Computed values

Calculations on ruthenium silicide (RuSi) in Pm-3m (in tension along [221], other stresses relaxed) with r2SCAN yield a lowest normal-mode frequency of a small supercell at tensile strain ε = 5% (centre-of-mass translations omitted, negative for an unstable mode) of 2.91 THz.

With r2SCAN, we obtain for TaN in P-62m (ε-phase structure, in tension along [0001], other stresses relaxed) a lowest normal-mode frequency of a small supercell at tensile strain ε = 17.5% (centre-of-mass translations omitted, negative for an unstable mode) of 1.70 THz.

With r2SCAN+rVV10, we obtain for BN in P63/mmc (layered hexagonal structure, in tension along [2-1-10], other stresses relaxed) (remark: past the first instability in r2SCAN+rVV10) a lowest normal-mode frequency of a small supercell at tensile strain ε = 25% (centre-of-mass translations omitted, negative for an unstable mode) of 2.22 THz and a lowest normal-mode frequency of a small supercell at tensile strain ε = 27.5% (centre-of-mass translations omitted, negative for an unstable mode) of -5.46 THz.

With r2SCAN, we obtain for Ni2Al3 intermetallic in P-3m1 (D513 structure, in tension along [2-1-10], other stresses relaxed) a lowest normal-mode frequency of a small supercell at tensile strain ε = 12.5% (centre-of-mass translations omitted, negative for an unstable mode) of 2.70 THz and a lowest normal-mode frequency of a small supercell at tensile strain ε = 15% (centre-of-mass translations omitted, negative for an unstable mode) of 1.10 THz.

Calculations on PtAl2 intermetallic in Fm-3m (fluorite-type structure, in tension along [210], other stresses relaxed) with r2SCAN (remark: past the first instability in r2SCAN) yield a lowest normal-mode frequency of a small supercell at tensile strain ε = 10% (centre-of-mass translations omitted, negative for an unstable mode) of 0.56 THz, a lowest normal-mode frequency of a small supercell at tensile strain ε = 12.5% (centre-of-mass translations omitted, negative for an unstable mode) of -1.09 THz, a lowest normal-mode frequency of a small supercell at tensile strain ε = 20% (centre-of-mass translations omitted, negative for an unstable mode) of -1.94 THz and a lowest normal-mode frequency of a small supercell at tensile strain ε = 30% (centre-of-mass translations omitted, negative for an unstable mode) of -3.61 THz.

Calculations on palladium silicide (PdSi) in Pnma (MnP-type structure, axes b < a < c, in tension along [010], other stresses relaxed) with r2SCAN (remark: past the first instability in r2SCAN) yield a lowest normal-mode frequency of a small supercell at tensile strain ε = 15% (centre-of-mass translations omitted, negative for an unstable mode) of 0.57 THz and a lowest normal-mode frequency of a small supercell at tensile strain ε = 17.5% (centre-of-mass translations omitted, negative for an unstable mode) of -0.99 THz.

Calculations on NbAl3 intermetallic in I4/mmm (D022 structure, in tension along [100], other stresses relaxed) with r2SCAN (remark: past the first instability in r2SCAN) yield a lowest normal-mode frequency of a small supercell at tensile strain ε = 15% (centre-of-mass translations omitted, negative for an unstable mode) of -1.29 THz.

Calculations on zirconium carbide (ZrC) in Fm-3m (in tension along [111], other stresses relaxed) with r2SCAN (remark: past the first instability in r2SCAN) yield a lowest normal-mode frequency of a small supercell at tensile strain ε = 17.5% (centre-of-mass translations omitted, negative for an unstable mode) of -1.50 THz, a lowest normal-mode frequency of a small supercell at tensile strain ε = 20% (centre-of-mass translations omitted, negative for an unstable mode) of -2.42 THz and a lowest normal-mode frequency of a small supercell at tensile strain ε = 30% (centre-of-mass translations omitted, negative for an unstable mode) of -4.09 THz.